Crystal; Case; Functional; Remark; Result
interstitial H in a non-crystalline In-Si-Zn mixed oxide (In:Si:Zn = 3:1:2 by moles of metal); E_F at CBM, ½H2 as reference state, 145-atom structure no. 2; HSE06; "a learned potential made the glass; not checked against measurements; includes a lasting rearrangement of the glass"; defect formation energy at the lowest-energy site (q = -1, OH beside two trapped electrons) 0.06 eV
interstitial H in amorphous In-Ga-Sn-Zn oxide (In:Ga:Sn:Zn = 2:1:1:2); mean over samples, Fermi level at the conduction band minimum, against ½H2; DD-PBE0; "a learned potential made the glass; not checked against measurements"; "defect formation energy at the lowest-energy site, q = +1 -0.91 eV; ΔE_f(q = -1) at the lowest-energy site, with q = -1 limited to the hydride 0.64 eV"
interstitial hydrogen in amorphous tin zinc oxide (Sn:Zn = 1:2); E_F at CBM, ½H2 as reference state, 154-atom structure no. 5; HSE06; "a learned potential made the glass; not checked against measurements; includes a lasting rearrangement of the glass"; defect formation energy at the lowest-energy site (q = -1, OH beside two trapped electrons) -0.87 eV
interstitial hydrogen in amorphous indium gallium oxide (In:Ga = 1:5); E_F at CBM, ½H2 as reference state, 180-atom structure no. 1; HSE06; "a learned potential made the glass; not checked against measurements; includes a lasting rearrangement of the glass"; defect formation energy at the lowest-energy site (q = -1, OH beside two trapped electrons) 0.36 eV
interstitial hydrogen in amorphous indium magnesium oxide (In:Mg = 5:1); E_F at CBM, ½H2 as reference state, 145-atom structure no. 2; r2SCAN; "a learned potential made the glass; not checked against measurements; the trap may ionise in a larger cell; includes a lasting rearrangement of the glass"; defect formation energy at the lowest-energy site (q = -1, OH beside two trapped electrons) 0.45 eV
interstitial H in a non-crystalline In-W-Zn mixed oxide (In:W:Zn = 3:1:2 by moles of metal); E_F at CBM, ½H2 as reference state, 155-atom structure no. 6; HSE06 (relaxed in HSE06); "a learned potential made the glass; not checked against measurements; corrected for the glass's own relaxation"; defect formation energy at the lowest-energy site, q = +1 -0.57 eV
interstitial hydrogen in amorphous indium tungsten oxide (In:W = 14:1); E_F at CBM, ½H2 as reference state, 156-atom structure no. 3; r2SCAN; "a learned potential made the glass; not checked against measurements; the trap may ionise in a larger cell"; defect formation energy at the lowest-energy site (q = -1, OH beside two trapped electrons) 0.53 eV
interstitial H in a non-crystalline In-Sn-Zn mixed oxide (In:Sn:Zn = 4:1:1 by moles of metal); averaged over samples, Fermi level at E_C, chemical potential from ½H2; HSE06 (relaxed in HSE06); "a learned potential made the glass; not checked against measurements"; "defect formation energy at the lowest-energy site, q = +1 -1.55 eV; ΔE_f(q = -1) at the lowest-energy site, with q = -1 limited to the hydride 1.09 eV"
interstitial H in a non-crystalline In-Al-Zn mixed oxide (In:Al:Zn = 3:1:2 by moles of metal); E_F at CBM, ½H2 as reference state, 154-atom structure no. 4; HSE06 (relaxed in HSE06); "a learned potential made the glass; not checked against measurements; includes a lasting rearrangement of the glass"; defect formation energy at the lowest-energy site (q = -1, OH beside two trapped electrons) -0.06 eV
interstitial hydrogen in amorphous indium hafnium oxide (In:Hf = 5:1); E_F at CBM, ½H2 as reference state, 155-atom structure no. 3; HSE06 (relaxed in HSE06); "a learned potential made the glass; not checked against measurements"; "defect formation energy at the lowest-energy site, q = +1 -0.91 eV; ΔE_f(q = -1) at the lowest-energy site, with q = -1 limited to the hydride 0.67 eV"
interstitial hydrogen in amorphous indium gallium oxide (In:Ga = 1:2); E_F at CBM, ½H2 as reference state, 180-atom structure no. 8; DD-PBE0; "a learned potential made the glass; not checked against measurements"; ΔE_f(q = -1) at the lowest-energy site, with q = -1 limited to the hydride 0.25 eV
interstitial H in a non-crystalline In-Ga-Zn mixed oxide (In:Ga:Zn = 1:3:2 by moles of metal); E_F at CBM, ½H2 as reference state, 168-atom structure no. 6; DD-PBE0; "a learned potential made the glass; not checked against measurements"; ΔE_f(q = -1) at the lowest-energy site, with q = -1 limited to the hydride -0.05 eV
interstitial H in a non-crystalline In-Ga-Zn mixed oxide (In:Ga:Zn = 4:1:1 by moles of metal); E_F at CBM, ½H2 as reference state, 174-atom structure no. 5; HSE06; "a learned potential made the glass; not checked against measurements; includes a lasting rearrangement of the glass"; defect formation energy at the lowest-energy site (q = -1, OH beside two trapped electrons) 0.37 eV